DFT results

[PBEsol] tetragonal intermetallic Fe₄Ni₃Pt₃Cu₂ [I4/mmm, tetragonal]: net magnetization = 1.09 Bohr magnetons per atom
[r2SCAN] tetragonal intermetallic Co₂CuAl₄(110) surface [I4/mmm, tetragonal], d_slab = 9.8 Å: net magnetization = 0.39 Bohr magnetons per atom
[HSE06+D3] monoclinic OsHBrCl₅ [Cm, monoclinic]: net magnetization = 0.38 Bohr magnetons per atom
[r2SCAN] tetragonal intermetallic V₂MnRu₃(101) surface [P4/mmm, tetragonal], d_slab = 11.3 Å (remark: not the ground state): net magnetization = 0.89 Bohr magnetons per atom
[PBEsol] intermetallic Ti₂NiAl₃, (101̄0) surface slab, thickness: approx. 9 Å, indexing: ordered cell: net magnetization = 0.18 Bohr magnetons per atom
[r2SCAN] Cs2IrFCl5 [I4mm], (100) surface, 10.7 Å film: net magnetization = 0.11 Bohr magnetons per atom
[HSE06] tetragonal intermetallic Pd₅Ni(101) surface [P4/mmm, tetragonal], d_slab = 7.9 Å: net magnetization = 0.55 Bohr magnetons per atom
[LDA+U] orthorhombic CoTeMoO₆ [P2₁2₁2, orthorhombic], 2D sheet, thickness 1 layer (remark: not the ground state): net magnetization = 0.33 Bohr magnetons per atom
[HSE06] monoclinic intermetallic Co₄NiPtAl₆ [C2/m, monoclinic]: net magnetization = 0.30 Bohr magnetons per atom
[PBEsol] monoclinic intermetallic Co₃PtPd₂(100) surface [C2/m, monoclinic], d_slab = 5.5 Å: net magnetization = 1.12 Bohr magnetons per atom
[PBEsol] intermetallic CoNi₂, (001) surface slab, thickness ≈ 10 Å: net magnetization = 1.06 Bohr magnetons per atom
[r2SCAN+rVV10] tetragonal intermetallic ScMnPt₂(100) surface [I4/mmm, tetragonal], d_slab = 8.2 Å: net magnetization = 1.14 Bohr magnetons per atom
[HSE06] tetragonal intermetallic Fe₄Co₃PtNi₂(110) surface [P4mm, tetragonal], d_slab = 8.0 Å: net magnetization = 2.02 Bohr magnetons per atom
[r2SCAN+rVV10] BaMnPtO6 [P312], (11-20) surface, 7.7 Å film: net magnetization = 0.26 Bohr magnetons per atom
[HSE06] tetragonal intermetallic CrPd₈(110) surface [I4/mmm, tetragonal], d_slab = 11.6 Å (remark: not the ground state): net magnetization = 0.23 Bohr magnetons per atom
[rVV10] monoclinic VPtSSe₃ [Cm, monoclinic], 2D sheet, thickness 1 layer: net magnetization = 0.16 Bohr magnetons per atom